First-principles data

| Crystal | Case | Method | Remark | Fraction of the band's vibrational character from the assigned motion [%] |
|---|---|---|---|---|
| α-cristobalite SiO₂(101) surface with 4.9 single silanol groups per nm² | band of the bend of OH bonded to Si (mixed with the Si-O stretch of OH bonded to Si; the 4th highest in wavenumber of 4 such; one mode per cell) at the reacting site after the step O-Ru(C5H5)* + HCOOH → O-Ru(O2CH)* + CpH (earlier: RuCp2 binds at O-H and loses Cp as CpH), lateral cell size 1.6 nm² | r2SCAN+rVV10 | the product may have lower forms | 66 |
| β-Si₃N₄(0001) covered with NH₂ (6.0 nm⁻²) and NH (6.0 nm⁻²) | band of the rock of CH3 bonded to C (mixed with the C-C stretch of CH3 bonded to C; 2 modes per cell) at the reacting site after the step N-H* + Ru(EtCp)(dmpd) → N-Ru(EtCp)* + Hdmpd (dmpd = 2,4-dimethylpentadienyl), lateral cell size 1.5 nm² | r2SCAN+rVV10 | the product may have lower forms | 37 |